monoclinic PtPd3Ni4Si8 (space group Pm), neutral palladium vacancy defect (site 1 of 3), 32-atom supercell, referenced to the pure elements; HSE06 (remark: doubtful: it includes the strain energy of another functional's geometry); formation enthalpy: 2.81 eV
Cd4Zn2S3Te3 (space group P3m1), Ga substituting for Cd (site 2 of 4), 1 in 12; HSE06 (remark: doubtful: it includes the strain energy of another functional's geometry); substitution energy: 1.32 eV
L1₂-ordered Pt3Ag, gold incorporated on the platinum sublattice, 1 of 24 replaced; HSE06; density of states within about 0.4 eV of the Fermi energy: 0.628 states/eV per atom
GdAlO3 perovskite (space group Pnma), cadmium incorporated on the aluminum sublattice, 12.5% Cd-doped; PBEsol; unit-cell parameter a: 5.441 Å; b lattice parameter: 7.499 Å; c lattice constant: 5.270 Å; mean dopant–neighbour distance over the 6 closest atoms: 2.141 Å; relative variation of the volume per atom: 4.275 %
Sc4Ru3Co (space group I4/mmm), (100) surface, 8.9 Å film; HSE03; electron work function: 3.87 eV
VPd6Cu5 (space group Cmmm), (010) surface, 11.7 Å film; r²SCAN; mean nearest-neighbour distance: 2.568 Å; slab thickness d between the centres of the outermost atoms: 9.855 Å; minimum interatomic distance: 2.525 Å
rock-salt SrO (space group Fm-3m), W substituting for Sr, 1 in 16; r²SCAN; unit-cell parameter a: 5.106 Å; mean dopant–neighbour distance over the 6 closest atoms: 2.290 Å; relative variation of the volume per atom: -3.666 %
triclinic CaAu10Ag2 (space group P-1), magnesium incorporated on the silver sublattice, 1 of 4 replaced; r2SCAN+SOC; density of states within about 0.4 eV of the Fermi energy: 0.263 states/eV per atom